{"formula": "hexagonal Mo3S4Te4W", "sg": "P-6m2, No. 187", "xc": "r²SCAN+rVV10", "D(EF) with spin-orbit interaction [per eV per atom]": 0.12}
{"formula": "tetragonal B2Co2Pr", "sg": "I4/mmm, No. 139", "xc": "r2SCAN", "formation enthalpy [eV/atom]": -0.44}
{"formula": "monoclinic MgO8S2Zn", "sg": "P21/c, No. 14", "xc": "r2SCAN", "mean Bader effective charge QB of Mg [e]": 1.79, "mean Bader effective charge QB of Zn [e]": 1.49, "mean Bader effective charge QB of S [e]": 4.12, "mean Bader effective charge QB of O [e]": -1.44}
{"formula": "monoclinic Ga2V5Zn2", "sg": "C2/m, No. 12", "xc": "r2SCAN", "product of resistivity and electron mean free path along the least favourable axis [×10⁻¹⁶ Ω m²]": 48.9}
{"formula": "LaAl12", "sg": "I4/mmm", "xc": "r2SCAN", "B0 [GPa]": 83}
{"formula": "monoclinic MgNa2O4Pb", "sg": "P2/m, No. 10", "xc": "r2SCAN", "hull distance [meV per atom]": 32, "cohesive energy (E_coh) [eV/atom]": 4.09, "ρ [g/cm^3]": 5.88, "spin-orbit-corrected formation energy per atom [eV/atom]": -1.803}
{"formula": "tetragonal F5K3O2U", "sg": "I41/a, No. 88", "xc": "r²SCAN with spin–orbit coupling", "r2SCAN band gap with spin-orbit coupling [eV]": 2.71}
{"formula": "tetragonal Ca2CrGe3Pt4", "sg": "P-4m2, No. 115", "xc": "r2SCAN", "minimum platinum–germanium bond distance d_min [Å]": 2.42, "minimum chromium–platinum bond distance d_min [Å]": 2.55, "minimum calcium–germanium bond distance d_min [Å]": 3.18}
{"formula": "monoclinic HgI2Pb2S2", "sg": "C2/m, No. 12", "xc": "r²SCAN+rVV10 shifted to the HSE06 gap", "optical absorption edge at 1 μm⁻¹ (direct transitions only) [eV]": 2.98, "calculated optical absorption onset relative to Eg [eV]": 0.13, "optical absorption edge at 10 μm⁻¹ (direct transitions only) [eV]": 3.24, "direct absorption coefficient at 589 nm [per μm]": 0.00, "ideal solar cell efficiency for a 0.5 μm thick absorber with direct absorption only [%]": 4.6}
{"formula": "triclinic CoO8P2Ti", "sg": "P-1, No. 2", "xc": "HSE06", "calculated smallest direct band-gap energy Eg,dir [eV]": 3.51}
{"formula": "MgCoSn", "sg": "P4/nmm", "xc": "r2SCAN", "Bader volume averaged over Mg sites [Å^3]": 6.6, "Bader volume averaged over Co sites [Å^3]": 17.0, "Bader volume averaged over Sn sites [Å^3]": 32.0}
{"formula": "cubic CSbSc3", "sg": "Pm-3m, No. 221", "xc": "r2SCAN", "formation enthalpy [eV/atom]": -0.90}
{"formula": "trigonal Ac3Ga5O14Sn", "sg": "P321, No. 150", "xc": "r2SCAN", "r2SCAN gap without SOC [eV]": 3.82}
{"formula": "NiAs-type TiSb", "sg": "P63/mmc", "xc": "r2SCAN", "L* value": 74, "colour parameter a*": -2, "CIE b*": 1, "C* (CIELAB color)": 2}
{"formula": "monoclinic LiPa2Rb2Se6", "sg": "C2/m, No. 12", "xc": "r²SCAN+rVV10", "V/N [Å³/atom]": 32.4}
{"formula": "orthorhombic Ba3Ga3Zn2", "sg": "Cmcm, No. 63", "xc": "r2SCAN", "DOS(EF) [per eV per atom]": 0.56}
{"formula": "tetragonal arsenic(V) oxide", "xc": "r2SCAN", "Bader volume averaged over As sites [Å^3]": 6.5, "Bader volume averaged over O sites [Å^3]": 13.9}
{"formula": "monoclinic RuZn11Zr", "sg": "C2/m, No. 12", "xc": "r2SCAN", "width of the hyperbolic region [eV]": 0.00, "average interband ε₂ between 800 and 2500 nm": 49}
{"formula": "rhodplumsite (Pb2Rh3S2)", "xc": "r2SCAN", "formation enthalpy [eV/atom]": -0.47}
{"formula": "tetragonal Ba2Bi2O5", "sg": "P4/mmm, No. 123", "xc": "r2SCAN", "mean Bader effective charge QB of Ba [e]": 1.58, "mean Bader effective charge QB of Bi [e]": 1.79, "mean Bader effective charge QB of O [e]": -1.35}
{"formula": "tetragonal ordered SrIn0.5Ga0.5", "sg": "P4/mmm, No. 123", "xc": "r2SCAN", "mean Bader effective charge QB of Sr [e]": 1.28, "mean Bader effective charge QB of In [e]": -1.30, "mean Bader effective charge QB of Ga [e]": -1.26}
{"formula": "monoclinic InPtTe4", "sg": "C2/m, No. 12", "xc": "r²SCAN+rVV10", "V/N [Å³/atom]": 27.7}
{"formula": "monoclinic GeSe2Sr", "sg": "C2/c, No. 15", "xc": "r²SCAN+rVV10", "E(VB) − E(VB−1) [eV]": 0.28}
{"formula": "orthorhombic B2CrW3", "sg": "Fmm2, No. 42", "xc": "r2SCAN", "magnetisation μ0M [T]": 0.27, "spin polarisation P(EF) [%]": 43}